According to scalar-relativistic ωB97M-V, the C + Ru system (two neutral atoms in free space) (lowest electronic state found, head-on collision, vs. center-of-mass energy) (remark: not checked against measurements) has a r_min(E = 1000 eV) of 0.4029 angstrom and a r_min(E = 3000 eV) of 0.2599 angstrom.

At the scalar-relativistic PBE0 level, the Cd + Ba system (two neutral atoms in free space) (lowest electronic state found, head-on collision, vs. center-of-mass energy) (remark: not checked against measurements) shows a r_min(E = 1 eV) of 2.737 angstrom, a r_min(E = 3 eV) of 2.341 angstrom, a r_min(E = 10 eV) of 1.921 angstrom, a r_min(E = 30 eV) of 1.584 angstrom, a r_min(E = 100 eV) of 1.255 angstrom and a r_min(E = 300 eV) of 0.996 angstrom.

According to scalar-relativistic ωB97M-V, the Li + Ca system (two neutral atoms in free space) (lowest electronic state found, head-on collision, vs. center-of-mass energy) (remark: not checked against measurements) has a r_min(E = 1000 eV) of 0.2482 angstrom and a r_min(E = 3000 eV) of 0.1319 angstrom.

According to scalar-relativistic CCSD(T), the B + Ta system (two neutral atoms in free space) (lowest electronic state found, head-on collision, vs. center-of-mass energy) (remark: not checked against measurements; lacks spin-orbit coupling, which matters here; less sure, as one determinant describes the pair poorly) has a r_min(E = 1 eV) of 1.498 angstrom, a r_min(E = 3 eV) of 1.409 angstrom and a r_min(E = 10 eV) of 1.256 angstrom.

According to scalar-relativistic LDA, the Al + Zn system (two neutral atoms in free space) (lowest electronic state found, head-on collision, vs. center-of-mass energy) (remark: not checked against measurements) has a r_min(E = 1000 eV) of 0.4559 angstrom and a r_min(E = 3000 eV) of 0.303 angstrom.

According to scalar-relativistic CCSD(T), an isolated pair of neutral Ne and Cd atoms (lowest electronic state found, head-on collision, by centre-of-mass energy) (remark: not checked against measurements) has a r_min(E = 1 eV) of 2.136 angstrom, a r_min(E = 3 eV) of 1.807 angstrom, a r_min(E = 10 eV) of 1.495 angstrom, a r_min(E = 30 eV) of 1.241 angstrom, a r_min(E = 100 eV) of 0.965 angstrom and a r_min(E = 300 eV) of 0.714 angstrom.

At the scalar-relativistic CCSD(T) level, an isolated pair of neutral In and Lu atoms (lowest electronic state found, head-on collision, by centre-of-mass energy) (remark: not checked against measurements) shows a r_min(E = 1 eV) of 2.224 angstrom, a r_min(E = 3 eV) of 2.076 angstrom, a r_min(E = 10 eV) of 1.815 angstrom, a r_min(E = 30 eV) of 1.533 angstrom and a r_min(E = 100 eV) of 1.225 angstrom.

At the scalar-relativistic Hartree-Fock level, the Br + Ag system (two neutral atoms in free space) (lowest electronic state found, head-on collision, vs. center-of-mass energy) (remark: not checked against measurements) shows a r_min(E = 1 eV) of 1.933 angstrom, a r_min(E = 3 eV) of 1.832 angstrom, a r_min(E = 10 eV) of 1.638 angstrom, a r_min(E = 30 eV) of 1.405 angstrom, a r_min(E = 100 eV) of 1.133 angstrom and a r_min(E = 300 eV) of 0.903 angstrom.

According to scalar-relativistic PBE0, the Rb + La system (two neutral atoms in free space) (lowest electronic state found, head-on collision, vs. center-of-mass energy) (remark: not checked against measurements) has a r_min(E = 1 eV) of 2.544 angstrom, a r_min(E = 3 eV) of 2.280 angstrom, a r_min(E = 10 eV) of 1.949 angstrom, a r_min(E = 30 eV) of 1.618 angstrom, a r_min(E = 100 eV) of 1.269 angstrom and a r_min(E = 300 eV) of 0.966 angstrom.

According to scalar-relativistic MP2, the V + Y system (two neutral atoms in free space) (lowest electronic state found, head-on collision, vs. center-of-mass energy) (remark: not checked against measurements; far from CCSD(T), as second order isn't enough) has a r_min(E = 3 eV) of 1.592 angstrom, a r_min(E = 10 eV) of 1.449 angstrom and a r_min(E = 30 eV) of 1.267 angstrom.

According to scalar-relativistic ωB97M-V, an isolated pair of neutral Mo and In atoms (lowest electronic state found, head-on collision, by centre-of-mass energy) (remark: not checked against measurements) has a r_min(E = 1 eV) of 2.207 angstrom, a r_min(E = 3 eV) of 2.041 angstrom, a r_min(E = 10 eV) of 1.773 angstrom, a r_min(E = 30 eV) of 1.509 angstrom, a r_min(E = 100 eV) of 1.201 angstrom and a r_min(E = 300 eV) of 0.938 angstrom.

At the scalar-relativistic CCSD(T) level, the Tc + Pd system (two neutral atoms in free space) (lowest electronic state found, head-on collision, vs. center-of-mass energy) (remark: not checked against measurements; less sure, as one determinant describes the pair poorly) shows a r_min(E = 1 eV) of 1.874 angstrom, a r_min(E = 3 eV) of 1.786 angstrom and a r_min(E = 10 eV) of 1.603 angstrom.

At the scalar-relativistic MP2 level, the Tc + Ta system (two neutral atoms in free space) (lowest electronic state found, head-on collision, vs. center-of-mass energy) (remark: not checked against measurements; lacks spin-orbit coupling, which matters here; less sure, as one determinant describes the pair poorly; far from CCSD(T), as second order isn't enough) shows a r_min(E = 1 eV) of 1.543 angstrom, a r_min(E = 3 eV) of 1.521 angstrom, a r_min(E = 10 eV) of 1.453 angstrom and a r_min(E = 30 eV) of 1.329 angstrom.

At the scalar-relativistic PBE0 level, the Ge + Sr system (two neutral atoms in free space) (lowest electronic state found, head-on collision, vs. center-of-mass energy) (remark: not checked against measurements) shows a r_min(E = 1 eV) of 2.191 angstrom, a r_min(E = 3 eV) of 1.989 angstrom, a r_min(E = 10 eV) of 1.684 angstrom, a r_min(E = 30 eV) of 1.402 angstrom, a r_min(E = 100 eV) of 1.098 angstrom and a r_min(E = 300 eV) of 0.838 angstrom.

According to scalar-relativistic CCSD(T), the H + C system (two neutral atoms in free space) (lowest electronic state found, head-on collision, vs. center-of-mass energy) (remark: not checked against measurements) has a r_min(E = 1000 eV) of 0.0628 angstrom.

According to scalar-relativistic r2SCAN, the Fe + Tl system (two neutral atoms in free space) (lowest electronic state found, head-on collision, vs. center-of-mass energy) (remark: not checked against measurements) has a r_min(E = 300 eV) of 0.888 angstrom, a r_min(E = 1000 eV) of 0.658 angstrom and a r_min(E = 3000 eV) of 0.4793 angstrom.